Computed values

Crystal & Space group & Method & Result \\
\hline
Pb$_{2}$HgS$_{3}$ & C2/m & r²SCAN+rVV10 & V/N 25.1 A^3/atom \\
BaNiC$_{2}$ & Amm2 & r²SCAN shifted to the HSE06 gap & real part of the refractive index for E ∥ a at 589 nm 3.43; refractive index n$_{b}$ at 589 nm 4.16; refractive index along the c axis at 589 nm 4.69 \\